First-principles data

- wurtzite CdSe [P63mc], P on Se's site: DD-RSH-CAM d_min(P–Cd), q = 0 2.53 angstrom, displacement of P from the lattice site in charge state 0 0.08 angstrom, d_min(P–Cd), q = -1 2.48 angstrom, displacement of P from the lattice site in charge state -1 0.02 angstrom